DFT results

HSE06 predicts that LiV6O7 (space group R-3) has an average volume per atom of 9.6 A^3/atom. r2SCAN predicts that Hg3InAsSF4 (space group #156) has an average volume per atom of 21.6 A^3/atom.